Computed values

Q: What does DD-PBE0 on HSE06 geometries give for Ca on Ga's site next to Hf on Ga's site in β-Ga2O3 (C2/m) (charge +1, spin 1/2, on the Ga site with 6 O at a mean 2.00 Å and the Ga site with 6 O at a mean 2.00 Å, about C1 symmetry, nucleus: Ga with 6 O at 1.93 to 2.07 Å, 2.07 Å from the atom with the most spin) (remark: the isotropic part lacks core polarization)?
A: The isotropic ⁶⁹Ga hyperfine coupling a is -43.2 MHz and the axial ⁶⁹Ga hyperfine coupling b (A∥ = a + 2b) is -0.60 MHz.

Q: What does r2SCAN on HSE06 geometries give for Ag_Ga in GaN (charge +1, spin 3/2, about C3v symmetry, nucleus: Ga with 4 N at 1.94 to 1.95 Å, 3.23 Å from the atom with the most spin, mean of 3 alike) (remark: the isotropic part lacks core polarization; in a test radical the isotropic part was over 25% off the all-electron value)?
A: The isotropic ⁶⁹Ga hyperfine coupling a is -23.5 MHz and the axial ⁶⁹Ga hyperfine coupling b (A∥ = a + 2b) is 0.67 MHz.

Task: estimate the PBEsol on HSE06 geometries result for Ir_Ga in monoclinic ZnGaInO4 (P2/m, No. 10) (Ga and Zn ordered in rows, charge 0, spin 1, about Cs symmetry, nucleus: Ga with 5 O at 1.86 to 2.21 Å, 3.39 Å from the atom with the most spin, mean of 2 alike) (remark: the isotropic part lacks core polarization).
Answer: isotropic ⁶⁹Ga hyperfine coupling a 69.9 MHz and axial ⁶⁹Ga hyperfine coupling b (A∥ = a + 2b) 2.91 MHz

Q: What does hybrid DFT (HSE06) give for a nearest-neighbor Si_As–Ga_As pair in GaAs (charge 0, spin 1/2, about C1 symmetry, nucleus: Ga with 3 Ga at 2.39 to 2.52 Å, part of the defect and with the most spin) (remark: sensitive to the k-mesh; rough, as it's sensitive to the k-mesh; the isotropic part lacks core polarization)?
A: The isotropic ⁶⁹Ga hyperfine coupling a is -108 MHz and the axial ⁶⁹Ga hyperfine coupling b (A∥ = a + 2b) is 80.0 MHz.

Task: estimate the DD-PBE0 on HSE06 geometries result for Sb_Ga in GaP (charge -1, spin 1/2, about C3v symmetry, nucleus: Ga with 4 P at 2.35 to 2.37 Å, 3.29 Å from the atom with the most spin, mean of 3 alike) (remark: the isotropic part lacks core polarization).
Answer: isotropic ⁶⁹Ga hyperfine coupling a -19.7 MHz and axial ⁶⁹Ga hyperfine coupling b (A∥ = a + 2b) 2.10 MHz